Computed values

A-type La<sub>2</sub>O<sub>3</sub>, substitutional Y impurity at the La site adjacent to a substitutional Al impurity at the La site, charge -1, spin 1/2, about Cs symmetry, nucleus: La with 7 O at 2.34 to 2.74 Å, 6.64 Å from the atom with the most spin, mean of 2 alike by r2SCAN on HSE06 geometries -> net spin on the atom (in its Voronoi cell) 0.005 electrons
Co on Mo's site beside an adatom of H in free-standing monolayer 2H-MoS2 by HSE06 (remark: such sites, shapes and spins missed their lab check) -> distance from the Co atom to its nearest neighbour, S (charge 0) 2.19 Å, Bader charge of the Co atom (charge 0) 0.59 e, distance from the H atom to its nearest neighbour, S (charge 0) 1.35 Å, height of the H atom above the sheet's outer atomic plane (charge 0) 1.15 Å, Bader charge of the H atom (charge 0) 0.01 e, net spin moment (charge -1) 1 μB